optB88-vdW//rev-vdW-DF2 run on Me-amd adsorbed on Si-terminated MnP-type RhSi(011) (axes b < a < c), Me-amd: N,N'-dimethylacetamidinate (remark: the same calculation in rev-vdW-DF2 missed its lab check) finished: reaction energy to form it from the gases CH4, NH3 and H2 = 2.45 eV
rev-vdW-DF2 run on CH3CH2CHC adsorbed on Al-terminated γ-TiAl(110) (remark: this method missed its lab check) finished: formation energy with CH4(g) and H2(g) as reference states = 3.09 eV
rev-vdW-DF2 run on CHC adsorbed on the Ir(111) surface precovered with 3.9 × 10^14 O atoms/cm², in-plane cell area 1.03 nm² (remark: this method missed its lab check on clean surfaces) finished: formation energy with CH4(g) and H2(g) as reference states = 2.87 eV, adsorption energy difference from the bare surface (positive if weaker) = 0.36 eV
rev-vdW-DF2 run on CN adsorbed on the Si-terminated TaSi2(10-12) surface (remark: this method missed its lab check; the surface itself rearranges) finished: reaction energy to form it from the gases CH4, NH3 and H2 = 1.88 eV